First-principles data

When unstrained Sb2Te3 (R-3m) is measured, the hole mass is 0.34 m_e (300 K). With optB88-vdW, we obtain for Sb2Te3 (Pnma, #62) (+2.4% uniaxial strain along [001], other dimensions held) (remark: doubtful) a harmonic mean of the directional hole effective masses of 1.703 m₀.
Calculations on SnPbO3 (P4mm, #99) (on the lattice of PbTiO3) with r²SCAN yield an electron effective mass of 0.33 m₀.
Calculations on Ca2HgSb (Fm-3m) (+3% biaxial strain in the (111) plane, other dimensions held) with LDA (remark: doubtful) yield an E(ε) − E(0) of 14.43 meV atom⁻¹.
Experimentally, Co (Fm-3m) has a saturation moment per atom of 1.7 μB (fcc, bulk phase value). Calculations on Co (Fm-3m, #225) with r²SCAN yield a total magnetic moment per atom of 1.86 μ_B/atom.
Calculations on Mn2SbCd (P-6m2, #187) with PBE (remark: doubtful) yield a c lattice constant of 5.835 angstrom.
With PBE, we obtain for Sn2Cs2Cl3Br3 (Cm, #8) (remark: doubtful: it includes the strain energy of another functional's geometry) an enthalpy of formation of -1.37 eV per atom.
With r²SCAN, we obtain for PbSi11 (P3m1, #156) (on the lattice of GeSi11) a density of electronic states g(E) within roughly 0.4 eV on either side of the Fermi level of 0.091 states/eV per atom.
Calculations on Mg3Hg2S4Se (R3m, #160) (+1% biaxial strain in the (0001) plane) with PBEsol yield a calculated minimum direct band gap of 0.231 eV.
With PBE, we obtain for Cu6STeCl2 (C2, #5) an enthalpy of formation of -0.14 eV per atom.
With LDA, we obtain for AlCuPt2 (P4/mmm, #123) a volume of 13.3 Å^3/atom.
Calculations on WTaO5 (Amm2, #38) with LDA yield a density of electronic states g(E) within roughly 0.2 eV on either side of the Fermi level of 0.446 states/eV per atom.
Calculations on WV2TiN4 (Pmm2, #25) (-0.8% biaxial strain in the (001) plane) with PBE yield a calculated E_g of 0.00 eV.
With WC, we obtain for rock-salt RbBr a harmonic mean of the directional hole effective masses of 1.398 m₀.
With LDA+SOC, we obtain for InB2N3 (C2/m, #12) (remark: doubtful: it includes the strain energy of another functional's geometry) an enthalpy of formation of -0.56 eV per atom.
With PET-OMat-S+D3(BJ) (machine-learned potential), we obtain for As2SeTe2 (R-3m, #166) (remark: without LO-TO splitting) a highest optical phonon frequency at Γ of 229 cm^-1.
Calculations on Zr2CSi (Pmc21) (on the lattice of Ti2CSi) with PBEsol yield a density of electronic states g(E) within roughly 0.2 eV on either side of the Fermi level of 0.151 states/eV per atom.
Calculations on Pb3C2Ge (Imm2, #44) with MACE-MPA-0 (machine-learned potential) (remark: without LO-TO splitting) yield a highest optical phonon frequency at Γ of 401 cm^-1.
With PBE, we obtain for defect chalcopyrite Ga2ZnSe4 a harmonic mean of the directional hole effective masses of 0.318 m₀.
Calculations on SrGeMoO6 (P312, #149) with PBE yield a harmonic mean of the directional hole effective masses of 2.551 m₀.
With SevenNet-l3i5 (machine-learned potential), we obtain for LuSi2TaO8 (I-4m2) a c44 of 91.93 GPa, a Poisson's ratio ν_H in the Hill approximation of 0.307, a polycrystalline P-wave velocity of 7.181 km s⁻¹, an aggregate shear-wave velocity V_S of 3.788 km s⁻¹ and a Debye temperature from elastic constants of 566.8 K.
With PBEsol, we obtain for CdIn2Se4 (Aem2) (remark: doubtful) a harmonic mean of the directional hole effective masses of 0.212 m₀.
With MACE-MPA-0 (machine-learned potential), we obtain for ordered Al0.75In0.25 (Pm-3m, #221) (+1.5% biaxial strain in the (111) plane, other dimensions held) (remark: without LO-TO splitting) a highest optical phonon frequency at Γ of 207 cm^-1.
With PBEsol, we obtain for SnTiSi2O8 (P3, #143) (P3 order with 50% unlike pairs) (remark: doubtful: it includes the strain energy of another functional's geometry) an enthalpy of formation of -2.50 eV per atom.
With PET-OMAD-S (machine-learned potential), we obtain for AuScGe (P6_3mc, #186) (+1% biaxial strain in the (11-20) plane) an E(ε) − E(0) of 1.631 meV atom⁻¹ and a mean biaxial stress (tension positive) of 1.391 GPa.